Relaxed structures from a DFT study of Zr at the Σ5 (310)[001] symmetric tilt grain boundary in fcc Al

They can include metastable forms and reference structures, such as a clean host or a free molecule. Learned potentials proposed many of the starting structures, and made any amorphous part.

A periodic cell (Al175Zr), relaxed in r2SCAN with the first 24 atoms held:
176
Lattice="7.9893 6.3161 0 -7.9893 6.3161 0 0 0 28.652" pbc="T T T"
Al -0.998 0.87 0
Al -2.996 2.927 0
Al 0.999 2.927 0
Al -4.993 7.186 0
Al -0.999 7.186 0
Al 2.996 7.186 0
Al -2.996 9.243 0
Al 0.999 9.243 0
Al -2.996 5.407 1.286
Al 0.999 5.407 1.286
Al 4.993 5.407 1.286
Al 0.999 11.723 1.286
Al -0.998 3.461 1.794
Al 2.996 3.46 1.794
Al -0.999 9.777 1.794
Al 2.996 9.777 1.794
Al -0.998 3.461 26.858
Al 2.996 3.46 26.858
Al -0.999 9.777 26.858
Al 2.996 9.777 26.858
Al -2.996 5.407 27.366
Al 0.999 5.407 27.366
Al 4.993 5.407 27.366
Al 0.999 11.723 27.366
Al 1.001 1.572 2.38
Al -2.996 7.887 2.383
Al 1.002 7.89 2.38
Al 4.995 7.886 2.381
Al -4.993 6.024 3.043
Al -0.997 6.027 3.038
Al 2.996 6.024 3.045
Al 6.992 6.026 3.043
Al -2.992 4.097 3.725
Al 1.005 4.097 3.725
Al 4.998 4.094 3.724
Al 1.005 10.411 3.728
Al -0.991 2.212 4.303
Al -4.99 8.526 4.3
Al -0.992 8.527 4.302
Al 2.997 8.525 4.304
Al -6.984 6.638 4.949
Al 1.005 6.639 4.948
Al -2.989 6.639 4.953
Al 4.998 6.638 4.953
Al -4.988 4.745 5.583
Al -0.988 4.746 5.583
Al 3.005 4.746 5.585
Al -0.99 11.063 5.585
Al -2.989 2.841 6.219
Al 1.008 2.843 6.221
Al -2.987 9.162 6.214
Al 1.006 9.159 6.222
Al -0.98 0.94 6.846
Al -4.983 7.263 6.844
Al -0.985 7.264 6.843
Al 3.001 7.258 6.846
Al -2.986 5.367 7.487
Al 1.013 5.369 7.483
Al 5.003 5.366 7.489
Al 1.006 11.685 7.486
Al -0.982 3.472 8.109
Al 3.011 3.468 8.111
Al -0.985 9.783 8.11
Al 3.005 9.789 8.108
Al -2.981 7.884 8.741
Al 5.006 7.881 8.745
Al 1.005 1.559 8.761
Al 1.02 7.876 8.758
Al -4.979 5.995 9.372
Al -0.979 5.993 9.371
Al 3.02 5.98 9.404
Al 6.998 5.979 9.407
Al -2.978 4.107 10.022
Al 1.008 4.099 10.019
Al 5.012 4.093 10.018
Al 1.021 10.418 10.023
Al -0.998 2.209 10.6
Al -4.97 8.548 10.613
Al 3.031 8.527 10.601
Al -0.989 8.55 10.615
Al -6.969 6.6 11.307
Al -2.974 6.613 11.273
Al 1.017 6.599 11.304
Al 5.013 6.58 11.341
Al -4.96 4.745 11.931
Al -0.992 4.744 11.929
Al 3.012 4.751 11.987
Al -0.98 11.065 11.991
Al -2.977 2.863 12.539
Al 1.007 2.862 12.504
Al -2.976 9.18 12.549
Al 1.028 9.176 12.507
Al -0.962 0.948 13.041
Al -4.959 7.211 13.033
Al -0.987 7.207 13.035
Al 3.002 7.265 13.04
Al 2.947 3.316 14.326
Al -0.973 3.431 14.325
Zr 5.013 5.358 14.329
Al 1.041 5.451 14.334
Al -0.907 9.633 14.325
Al 3.015 9.746 14.324
Al 1.004 11.757 14.33
Al -2.976 5.457 14.36
Al -0.967 0.953 15.613
Al -4.977 7.213 15.619
Al -0.975 7.214 15.618
Al 3.004 7.268 15.611
Al -2.979 2.866 16.114
Al 1.002 2.87 16.149
Al -2.978 9.182 16.101
Al 1.028 9.182 16.146
Al -4.963 4.748 16.719
Al -0.994 4.747 16.72
Al 3.012 4.755 16.661
Al -0.983 11.069 16.66
Al 1.018 6.603 17.349
Al 5.01 6.581 17.311
Al -6.975 6.603 17.35
Al -2.977 6.614 17.37
Al 3.033 8.527 18.049
Al -4.977 8.552 18.038
Al -0.989 8.554 18.037
Al -1.007 2.214 18.052
Al -2.982 4.11 18.63
Al 1.006 4.103 18.633
Al 5.009 4.097 18.633
Al 1.02 10.42 18.631
Al 3.019 5.982 19.244
Al 6.99 5.983 19.246
Al -4.984 5.994 19.277
Al -0.98 5.994 19.277
Al 1.004 1.562 19.892
Al -2.983 7.885 19.91
Al 1.022 7.874 19.894
Al 5.006 7.882 19.908
Al -0.985 3.472 20.543
Al 3.007 3.47 20.541
Al -0.987 9.787 20.544
Al 3.004 9.789 20.545
Al -2.983 5.365 21.164
Al 1.015 5.371 21.165
Al 5.005 5.37 21.163
Al 1.007 11.686 21.169
Al -0.987 0.943 21.809
Al -4.988 7.263 21.807
Al -0.988 7.264 21.809
Al 2.998 7.259 21.806
Al -2.989 2.841 22.435
Al 1.005 2.843 22.433
Al -2.988 9.164 22.44
Al 1.007 9.159 22.433
Al -4.99 4.743 23.07
Al -0.99 4.744 23.068
Al 3.003 4.745 23.067
Al -0.995 11.064 23.068
Al -6.985 6.637 23.705
Al -2.988 6.638 23.698
Al 1.007 6.639 23.704
Al 4.999 6.64 23.7
Al 2.998 8.526 24.35
Al -0.995 2.211 24.352
Al -4.991 8.526 24.353
Al -0.992 8.527 24.351
Al -2.991 4.092 24.929
Al 1.004 4.095 24.926
Al 4.998 4.094 24.928
Al 1.003 10.409 24.926
Al -4.993 6.023 25.611
Al -0.994 6.024 25.61
Al 3 6.024 25.61
Al 6.993 6.024 25.61
Al 0.996 1.571 26.274
Al -2.992 7.886 26.272
Al 1 7.888 26.273
Al 4.997 7.884 26.273

A periodic cell (Al175Zr), relaxed in r2SCAN with the first 24 atoms held:
176
Lattice="7.9893 6.3161 0 -7.9893 6.3161 0 0 0 28.652" pbc="T T T"
Al -0.998 0.87 0
Al -2.996 2.927 0
Al 0.999 2.927 0
Al -4.993 7.186 0
Al -0.999 7.186 0
Al 2.996 7.186 0
Al -2.996 9.243 0
Al 0.999 9.243 0
Al -2.996 5.407 1.286
Al 0.999 5.407 1.286
Al 4.993 5.407 1.286
Al 0.999 11.723 1.286
Al -0.998 3.461 1.794
Al 2.996 3.46 1.794
Al -0.999 9.777 1.794
Al 2.996 9.777 1.794
Al -0.998 3.461 26.858
Al 2.996 3.46 26.858
Al -0.999 9.777 26.858
Al 2.996 9.777 26.858
Al -2.996 5.407 27.366
Al 0.999 5.407 27.366
Al 4.993 5.407 27.366
Al 0.999 11.723 27.366
Al 1.001 1.569 2.375
Al -2.997 7.886 2.379
Al 0.999 7.888 2.375
Al 4.996 7.884 2.373
Al -4.993 6.02 3.036
Al -0.998 6.021 3.035
Al 2.995 6.021 3.039
Al 6.992 6.02 3.04
Al -2.993 4.087 3.708
Al 1.004 4.087 3.721
Al 4.998 4.085 3.72
Al 0.998 10.403 3.722
Al -0.99 2.205 4.294
Al -4.992 8.52 4.3
Al -0.993 8.52 4.301
Al 2.993 8.52 4.296
Al -6.985 6.631 4.944
Al -2.992 6.627 4.935
Al 1.002 6.629 4.944
Al 4.998 6.63 4.945
Al -4.989 4.73 5.561
Al -0.991 4.73 5.559
Al 3.002 4.732 5.572
Al -0.993 11.049 5.575
Al -2.99 2.832 6.191
Al 1.017 2.83 6.219
Al -2.99 9.145 6.211
Al 0.995 9.148 6.223
Al -0.985 0.939 6.83
Al -4.98 7.244 6.84
Al -0.993 7.246 6.841
Al 3.004 7.258 6.829
Al -2.99 5.352 7.449
Al 1.016 5.358 7.471
Al 5.002 5.362 7.468
Al 0.998 11.671 7.474
Al -0.982 3.469 8.089
Al 3.025 3.457 8.113
Al -0.998 9.772 8.112
Al 3.004 9.786 8.088
Al 5.004 7.884 8.719
Al 1.01 1.562 8.756
Al -2.985 7.864 8.751
Al 1.014 7.88 8.755
Al -5.003 5.977 9.372
Al -0.968 5.971 9.377
Al 3.025 5.99 9.356
Al 6.988 5.99 9.36
Al -2.979 4.077 9.97
Al 1.037 4.101 10.02
Al 5.007 4.102 10.036
Al 0.989 10.417 10.018
Al -1.001 2.208 10.602
Al -4.984 8.523 10.622
Al -0.98 8.522 10.627
Al 3.026 8.53 10.599
Al 5.009 6.618 11.246
Al -7.038 6.61 11.289
Al 1.081 6.608 11.281
Zr -2.98 6.556 11.367
Al -5.082 4.726 11.959
Al -0.877 4.724 11.96
Al 3.044 4.731 11.956
Al -1.013 11.045 11.961
Al 1.002 2.827 12.536
Al -2.978 2.953 12.507
Al 1.032 9.142 12.538
Al -2.976 9.153 12.608
Al -1.062 0.897 13.046
Al 3.086 7.212 13.046
Al -5.077 7.235 13.098
Al -0.868 7.226 13.1
Al -0.986 3.38 14.346
Al -2.97 5.531 14.278
Al 1.029 5.455 14.303
Al 3.018 9.697 14.349
Al 0.99 11.768 14.258
Al 2.981 3.415 14.354
Al 5.016 5.439 14.421
Al -0.945 9.731 14.357
Al -0.962 0.913 15.621
Al 3.002 7.232 15.624
Al -5.002 7.248 15.659
Al -0.955 7.252 15.662
Al -2.981 2.856 16.149
Al -2.982 9.166 16.125
Al 0.998 2.872 16.159
Al 1.029 9.193 16.165
Al 3.02 4.749 16.733
Al -4.977 4.758 16.713
Al -0.982 4.758 16.711
Al -0.994 11.065 16.736
Al -6.98 6.606 17.387
Al -2.981 6.614 17.382
Al 1.02 6.607 17.387
Al 5.009 6.616 17.38
Al -0.986 2.222 18.069
Al -4.976 8.546 18.073
Al -0.993 8.548 18.075
Al 3.009 8.54 18.07
Al -2.982 4.114 18.638
Al 1.011 4.113 18.645
Al 5.006 4.111 18.644
Al 1.013 10.429 18.647
Al -4.983 5.996 19.291
Al -0.989 5.997 19.288
Al 3.011 5.999 19.293
Al 6.998 5.998 19.294
Al 1.011 1.576 19.919
Al -2.984 7.893 19.92
Al 1.009 7.891 19.919
Al 5.005 7.892 19.924
Al -0.988 3.478 20.557
Al 3.004 3.476 20.56
Al -0.99 9.792 20.563
Al 3.006 9.795 20.557
Al -2.986 5.375 21.179
Al 1.006 5.374 21.181
Al 5.003 5.372 21.18
Al 1.009 11.691 21.182
Al -0.993 0.95 21.826
Al -4.987 7.267 21.823
Al -0.994 7.266 21.824
Al 3.002 7.266 21.825
Al -2.989 2.849 22.447
Al 1.004 2.847 22.446
Al -2.99 9.164 22.449
Al 1.003 9.162 22.449
Al -4.99 4.747 23.084
Al -0.993 4.746 23.084
Al 2.999 4.75 23.083
Al -0.994 11.063 23.083
Al -6.986 6.642 23.712
Al -2.992 6.642 23.713
Al 1.002 6.641 23.714
Al 4.999 6.642 23.711
Al -0.994 2.212 24.362
Al -4.992 8.529 24.361
Al -0.994 8.528 24.359
Al 2.998 8.528 24.362
Al -2.992 4.095 24.934
Al 1.001 4.096 24.936
Al 4.997 4.093 24.934
Al 1.002 10.411 24.937
Al -4.993 6.026 25.617
Al -0.997 6.026 25.616
Al 2.998 6.024 25.617
Al 6.993 6.024 25.617
Al 1 1.571 26.28
Al -2.995 7.886 26.28
Al 0.998 7.887 26.28
Al 4.994 7.886 26.279

A periodic cell (Al175Zr), relaxed in r2SCAN with the first 24 atoms held:
176
Lattice="7.9893 6.3161 0 -7.9893 6.3161 0 0 0 28.652" pbc="T T T"
Al -0.998 0.87 0
Al -2.996 2.927 0
Al 0.999 2.927 0
Al -4.993 7.186 0
Al -0.999 7.186 0
Al 2.996 7.186 0
Al -2.996 9.243 0
Al 0.999 9.243 0
Al -2.996 5.407 1.286
Al 0.999 5.407 1.286
Al 4.993 5.407 1.286
Al 0.999 11.723 1.286
Al -0.998 3.461 1.794
Al 2.996 3.46 1.794
Al -0.999 9.777 1.794
Al 2.996 9.777 1.794
Al -0.998 3.461 26.858
Al 2.996 3.46 26.858
Al -0.999 9.777 26.858
Al 2.996 9.777 26.858
Al -2.996 5.407 27.366
Al 0.999 5.407 27.366
Al 4.993 5.407 27.366
Al 0.999 11.723 27.366
Al 1.002 1.57 2.372
Al -2.997 7.884 2.366
Al 1.005 7.886 2.373
Al 4.991 7.885 2.373
Al -4.991 6.024 3.035
Al -0.997 6.024 3.035
Al 2.996 6.024 3.035
Al 6.99 6.022 3.037
Al -2.993 4.095 3.721
Al 1.005 4.095 3.72
Al 4.995 4.093 3.717
Al 1.004 10.409 3.716
Al -0.995 2.206 4.292
Al -4.99 8.523 4.295
Al -0.995 8.522 4.281
Al 3.002 8.524 4.297
Al -6.98 6.632 4.943
Al -2.997 6.634 4.941
Al 1.01 6.635 4.938
Al 4.996 6.634 4.944
Al -4.988 4.739 5.573
Al -0.991 4.743 5.571
Al 3.006 4.742 5.572
Al -0.991 11.049 5.563
Al -2.992 2.84 6.205
Al 1.006 2.84 6.206
Al -2.989 9.15 6.197
Al 1.007 9.15 6.195
Al -0.987 0.94 6.827
Al -4.989 7.256 6.844
Al -0.987 7.256 6.812
Al 3.015 7.253 6.838
Al -2.988 5.37 7.472
Al 1.013 5.368 7.473
Al 5.006 5.357 7.479
Al 1.006 11.673 7.479
Al -0.985 3.483 8.089
Al 3.004 3.466 8.094
Al -0.986 9.77 8.077
Al 3.014 9.783 8.095
Al 1.005 1.573 8.733
Al -2.982 7.892 8.73
Al 1.01 7.891 8.731
Al 5.015 7.89 8.738
Al -4.977 5.994 9.383
Al -0.985 5.993 9.359
Al 3.013 5.99 9.382
Al 7.007 5.981 9.375
Al -2.979 4.121 10.014
Al 1.014 4.119 10.012
Al 4.996 4.095 10.015
Al 1.023 10.41 10.012
Al -0.985 2.254 10.576
Al -4.983 8.544 10.589
Al -0.983 8.511 10.586
Al 3.017 8.543 10.593
Al -6.969 6.646 11.275
Al -2.973 6.589 11.284
Al 1.012 6.586 11.287
Al 5.011 6.646 11.274
Al -0.981 4.732 11.936
Al -5.002 4.742 11.956
Al 3.036 4.742 11.957
Zr -0.975 11.025 12.006
Al -2.975 2.881 12.516
Al 1.018 2.878 12.515
Al -3.014 9.106 12.544
Al 1.056 9.097 12.547
Al -0.98 1.002 13.043
Al -0.981 7.172 13.042
Al -4.97 7.218 13.052
Al 3.013 7.217 13.05
Al -0.977 3.385 14.336
Al 2.997 3.381 14.342
Al 5.052 5.378 14.268
Al 3.032 9.698 14.342
Al 0.983 11.692 14.282
Al -2.981 5.421 14.381
Al 1.021 5.425 14.381
Al -0.983 9.628 14.418
Al -0.989 0.918 15.649
Al -5.008 7.201 15.623
Al -0.981 7.205 15.623
Al 3.047 7.198 15.621
Al 1.014 2.849 16.149
Al -2.984 2.853 16.151
Al -3.003 9.156 16.161
Al 1.029 9.159 16.159
Al -4.974 4.738 16.734
Al -0.984 4.73 16.725
Al 3.001 4.737 16.735
Al -0.99 11.056 16.744
Al -6.977 6.599 17.388
Al -2.985 6.6 17.377
Al 1.016 6.603 17.376
Al 5.003 6.603 17.395
Al -0.988 2.216 18.069
Al -4.988 8.523 18.071
Al -0.988 8.526 18.075
Al 3.009 8.527 18.069
Al -2.987 4.099 18.644
Al 1.011 4.097 18.643
Al 5.002 4.098 18.646
Al 1.012 10.415 18.645
Al -4.984 5.983 19.294
Al -0.989 5.983 19.281
Al 3.003 5.984 19.293
Al 7.002 5.985 19.297
Al 1.007 1.564 19.922
Al -2.988 7.88 19.921
Al 1.011 7.882 19.919
Al 5.006 7.884 19.923
Al -0.991 3.468 20.563
Al 3 3.463 20.556
Al -0.989 9.782 20.559
Al 3.008 9.781 20.556
Al -2.991 5.366 21.179
Al 1.01 5.366 21.177
Al 4.999 5.365 21.18
Al 1.009 11.68 21.181
Al -0.994 0.944 21.828
Al -4.992 7.26 21.823
Al -0.994 7.256 21.82
Al 3.003 7.261 21.822
Al -2.992 2.841 22.448
Al 1.003 2.841 22.448
Al -2.993 9.159 22.444
Al 1.005 9.158 22.444
Al -4.992 4.743 23.086
Al -0.995 4.743 23.082
Al 3 4.742 23.084
Al -0.996 11.059 23.083
Al -6.986 6.638 23.717
Al -2.992 6.638 23.711
Al 1.004 6.638 23.71
Al 4.995 6.638 23.716
Al -0.995 2.208 24.362
Al -4.991 8.525 24.36
Al -0.996 8.526 24.358
Al 2.998 8.523 24.358
Al -2.992 4.091 24.934
Al 1.002 4.092 24.933
Al 4.997 4.092 24.936
Al 1.002 10.41 24.936
Al -4.991 6.026 25.618
Al -0.996 6.028 25.617
Al 2.997 6.026 25.616
Al 6.992 6.025 25.617
Al 1.001 1.57 26.279
Al -2.996 7.886 26.278
Al 1.001 7.886 26.276
Al 4.991 7.886 26.28

A periodic cell (Al175Zr), relaxed in r2SCAN with the first 24 atoms held:
176
Lattice="7.9893 6.3161 0 -7.9893 6.3161 0 0 0 28.652" pbc="T T T"
Al -0.998 0.87 0
Al -2.996 2.927 0
Al 0.999 2.927 0
Al -4.993 7.186 0
Al -0.999 7.186 0
Al 2.996 7.186 0
Al -2.996 9.243 0
Al 0.999 9.243 0
Al -2.996 5.407 1.286
Al 0.999 5.407 1.286
Al 4.993 5.407 1.286
Al 0.999 11.723 1.286
Al -0.998 3.461 1.794
Al 2.996 3.46 1.794
Al -0.999 9.777 1.794
Al 2.996 9.777 1.794
Al -0.998 3.461 26.858
Al 2.996 3.46 26.858
Al -0.999 9.777 26.858
Al 2.996 9.777 26.858
Al -2.996 5.407 27.366
Al 0.999 5.407 27.366
Al 4.993 5.407 27.366
Al 0.999 11.723 27.366
Al 1.004 1.572 2.378
Al -3.001 7.888 2.378
Al 1.004 7.887 2.374
Al 4.99 7.89 2.377
Al -4.994 6.02 3.042
Al -0.998 6.02 3.028
Al 2.997 6.023 3.04
Al 6.992 6.022 3.036
Al -2.998 4.091 3.72
Al 1.008 4.091 3.718
Al 4.998 4.093 3.726
Al 1.003 10.409 3.727
Al -0.995 2.212 4.297
Al -4.989 8.525 4.297
Al -0.994 8.519 4.288
Al 2.998 8.523 4.3
Al -6.986 6.636 4.946
Al -2.993 6.632 4.934
Al 1.005 6.632 4.933
Al 4.997 6.638 4.945
Al -4.989 4.741 5.585
Al -0.994 4.743 5.557
Al 3.008 4.74 5.583
Al -0.991 11.057 5.575
Al -2.99 2.849 6.207
Al 1.007 2.846 6.209
Al -2.987 9.151 6.215
Al 1.003 9.152 6.214
Al -0.987 0.955 6.828
Al -4.986 7.26 6.833
Al -0.99 7.255 6.816
Al 3.006 7.262 6.831
Al -2.982 5.381 7.473
Al 1.002 5.379 7.472
Al 5.004 5.376 7.483
Al 1.006 11.691 7.48
Al -0.989 3.481 8.094
Al 3.002 3.474 8.115
Al -0.988 9.788 8.104
Al 3.018 9.796 8.116
Al 1.004 1.583 8.731
Al -2.991 7.896 8.743
Al 1.011 7.889 8.744
Al 5.015 7.902 8.731
Al -4.974 6.009 9.368
Al -0.985 5.991 9.375
Al 3.005 6.004 9.374
Al 7.002 5.995 9.365
Al -2.969 4.104 10.026
Al 1.002 4.099 10.029
Al 4.974 4.132 10.033
Al 1.048 10.447 10.036
Al -0.983 2.208 10.588
Al -4.997 8.535 10.608
Al 3.028 8.534 10.605
Zr -0.981 8.559 10.721
Al -6.984 6.618 11.275
Al -3.005 6.588 11.316
Al 1.041 6.584 11.324
Al 5.024 6.622 11.271
Al -0.976 4.68 11.934
Al -4.96 4.735 11.965
Al 2.998 4.737 11.965
Al -0.983 11.11 11.993
Al -2.958 2.829 12.529
Al 1.002 2.825 12.533
Al -3.056 9.164 12.579
Al 1.101 9.159 12.579
Al -0.98 0.907 13.049
Al -0.988 7.089 13.121
Al -5.025 7.213 13.06
Al 3.064 7.219 13.055
Al -0.977 3.38 14.348
Al 2.977 3.378 14.347
Al 1.039 5.446 14.339
Al -0.976 9.652 14.31
Al 3.056 9.697 14.346
Al -2.996 5.447 14.39
Al 5.043 5.39 14.366
Al 0.99 11.71 14.373
Al -0.98 0.901 15.626
Al -4.985 7.214 15.637
Al 3.023 7.215 15.634
Al -0.975 7.229 15.656
Al -2.986 9.163 16.12
Al 1.024 9.162 16.122
Al -2.971 2.838 16.162
Al 1.007 2.838 16.164
Al -4.98 4.735 16.72
Al -0.982 4.737 16.723
Al 3.014 4.735 16.718
Al -0.983 11.042 16.711
Al -6.976 6.598 17.386
Al -2.983 6.602 17.38
Al 1.021 6.604 17.384
Al 5.01 6.599 17.386
Al -0.985 2.208 18.071
Al -4.978 8.53 18.066
Al -0.984 8.543 18.061
Al 3.008 8.531 18.069
Al -2.983 4.102 18.645
Al 1.015 4.103 18.644
Al 5.004 4.099 18.638
Al 1.016 10.413 18.641
Al -4.98 5.986 19.288
Al -0.985 5.993 19.284
Al 3.009 5.986 19.289
Al 7.002 5.983 19.286
Al 1.012 1.562 19.917
Al -2.981 7.882 19.916
Al 1.011 7.882 19.917
Al 5.006 7.878 19.919
Al -0.987 3.466 20.553
Al 3.008 3.464 20.557
Al -0.987 9.781 20.556
Al 3.006 9.78 20.557
Al -2.988 5.366 21.177
Al 1.013 5.366 21.177
Al 5.002 5.365 21.176
Al 1.012 11.681 21.177
Al -0.99 0.94 21.822
Al -4.986 7.257 21.821
Al -0.991 7.258 21.819
Al 3.003 7.258 21.822
Al -2.988 2.84 22.445
Al 1.005 2.839 22.445
Al -2.988 9.156 22.446
Al 1.007 9.155 22.446
Al -4.989 4.742 23.081
Al -0.994 4.745 23.081
Al 3.001 4.743 23.082
Al -0.992 11.056 23.082
Al -6.985 6.634 23.713
Al -2.992 6.638 23.71
Al 1.007 6.636 23.712
Al 5 6.634 23.712
Al -0.994 2.207 24.36
Al -4.99 8.523 24.359
Al -0.994 8.522 24.361
Al 3 8.524 24.359
Al -2.992 4.091 24.935
Al 1.004 4.091 24.933
Al 4.998 4.091 24.935
Al 1.005 10.407 24.936
Al -4.991 6.022 25.616
Al -0.996 6.023 25.616
Al 2.998 6.023 25.618
Al 6.994 6.023 25.617
Al 1.002 1.568 26.278
Al -2.996 7.884 26.276
Al 1 7.885 26.277
Al 4.995 7.886 26.281

A periodic cell (Al175Zr), relaxed in r2SCAN with the first 24 atoms held:
176
Lattice="7.9893 6.3161 0 -7.9893 6.3161 0 0 0 28.652" pbc="T T T"
Al -0.998 0.87 0
Al -2.996 2.927 0
Al 0.999 2.927 0
Al -4.993 7.186 0
Al -0.999 7.186 0
Al 2.996 7.186 0
Al -2.996 9.243 0
Al 0.999 9.243 0
Al -2.996 5.407 1.286
Al 0.999 5.407 1.286
Al 4.993 5.407 1.286
Al 0.999 11.723 1.286
Al -0.998 3.461 1.794
Al 2.996 3.46 1.794
Al -0.999 9.777 1.794
Al 2.996 9.777 1.794
Al -0.998 3.461 26.858
Al 2.996 3.46 26.858
Al -0.999 9.777 26.858
Al 2.996 9.777 26.858
Al -2.996 5.407 27.366
Al 0.999 5.407 27.366
Al 4.993 5.407 27.366
Al 0.999 11.723 27.366
Al 1.002 1.551 2.372
Al -2.993 7.866 2.37
Al 1.003 7.867 2.373
Al 4.994 7.868 2.373
Al -4.992 5.986 3.036
Al -0.996 5.987 3.041
Al 2.994 5.982 3.046
Al 6.992 5.987 3.043
Al -2.992 4.045 3.716
Al 1.004 4.042 3.715
Al 4.995 4.045 3.717
Al 1.002 10.36 3.714
Al -0.993 2.152 4.293
Al -4.988 8.468 4.291
Al -0.996 8.468 4.29
Al 2.996 8.469 4.294
Al -6.987 6.565 4.938
Al -2.993 6.564 4.933
Al 1.002 6.563 4.943
Al 4.996 6.559 4.943
Al -4.992 4.656 5.563
Al -0.988 4.66 5.564
Al 3.001 4.652 5.577
Al -0.99 10.967 5.572
Al -2.991 2.744 6.203
Al 1.012 2.747 6.201
Al -2.992 9.055 6.208
Al 0.997 9.062 6.201
Al -0.984 0.833 6.827
Al -4.981 7.149 6.82
Al -0.995 7.149 6.818
Al 2.998 7.15 6.827
Al -2.989 5.236 7.45
Al 1.02 5.237 7.47
Al 5.002 5.23 7.469
Al 0.993 11.552 7.473
Al -0.973 3.337 8.084
Al 3.028 3.312 8.123
Al -1.006 9.63 8.124
Al 2.996 9.655 8.083
Al 1.011 1.423 8.719
Al -2.984 7.724 8.739
Al 1.004 7.743 8.721
Al 5.005 7.743 8.706
Al 3.049 5.821 9.344
Al 6.965 5.819 9.343
Al -4.979 5.855 9.325
Al -0.99 5.859 9.332
Al -2.98 3.936 9.976
Al 1.059 3.912 10.006
Al 0.968 10.231 10.003
Al -2.983 10.202 10.099
Al -1.001 2.03 10.571
Al 3.026 8.347 10.566
Al -4.941 8.335 10.691
Al -1.033 8.332 10.695
Al -7.02 6.427 11.186
Al 1.055 6.428 11.19
Al -2.982 6.402 11.306
Al 5.009 6.481 11.283
Al -4.993 4.502 11.765
Al -0.967 4.502 11.774
Al 3.074 4.563 11.905
Al -1.048 10.876 11.908
Al -2.98 2.691 12.549
Al 1.022 2.667 12.514
Al 1.015 8.982 12.509
Al -5.146 6.811 13.036
Al -0.818 6.825 13.035
Al 2.965 7.053 13.043
Al 7.053 7.052 13.046
Zr -2.991 8.759 13.067
Al 5.015 5.447 14.237
Al -0.967 3.545 14.273
Al 3.001 9.868 14.27
Al 2.787 3.69 14.387
Al -0.758 9.99 14.38
Al -2.98 5.66 14.576
Al -6.955 5.696 14.787
Al 0.981 5.7 14.786
Al -4.906 7.547 15.523
Al -1.059 7.547 15.524
Al -1.052 1.106 15.608
Al 3.078 7.421 15.605
Al -2.984 9.457 16.04
Al -2.983 3.044 16.098
Al 0.954 3 16.169
Al 1.07 9.318 16.164
Al -1.008 4.949 16.687
Al -4.96 4.952 16.686
Al 3.007 4.938 16.777
Al -0.986 11.251 16.773
Al -6.964 6.791 17.381
Al -2.984 6.807 17.356
Al 0.997 6.793 17.379
Al 5.006 6.778 17.392
Al -4.967 8.7 18.027
Al -1.008 8.701 18.027
Al -1.002 2.383 18.066
Al 3.02 8.701 18.061
Al 1.006 4.25 18.645
Al -2.987 4.267 18.625
Al 1.012 10.567 18.642
Al 5.002 4.265 18.651
Al -4.986 6.135 19.26
Al -0.989 6.136 19.263
Al 2.992 6.141 19.297
Al 7.012 6.142 19.294
Al 1.013 1.708 19.916
Al -2.985 8.024 19.903
Al 1.002 8.025 19.919
Al 5.004 8.012 19.913
Al 2.998 3.595 20.548
Al -0.998 3.596 20.551
Al -0.988 9.91 20.55
Al 3.011 9.912 20.55
Al -2.987 5.488 21.167
Al 1.001 5.481 21.176
Al 5.001 5.481 21.179
Al 1.011 11.798 21.174
Al -0.991 1.048 21.821
Al -4.987 7.362 21.812
Al -0.996 7.362 21.812
Al 2.997 7.366 21.823
Al -2.99 2.93 22.44
Al 1.003 2.933 22.441
Al -2.991 9.246 22.438
Al 1.003 9.25 22.441
Al -4.988 4.824 23.077
Al -0.997 4.825 23.078
Al 2.998 4.822 23.074
Al -0.996 11.139 23.078
Al -6.988 6.705 23.708
Al -2.992 6.708 23.708
Al 1.001 6.704 23.71
Al 4.999 6.707 23.714
Al -0.995 8.58 24.349
Al -0.996 2.262 24.356
Al -4.994 8.577 24.352
Al 2.997 8.579 24.358
Al -2.993 4.137 24.929
Al 1.002 4.139 24.929
Al 4.997 4.135 24.931
Al 0.999 10.456 24.931
Al -4.992 6.059 25.62
Al -0.997 6.057 25.619
Al 2.997 6.058 25.623
Al 6.992 6.056 25.624
Al 0.999 1.585 26.273
Al -2.995 7.903 26.272
Al 0.998 7.903 26.272
Al 4.995 7.904 26.276
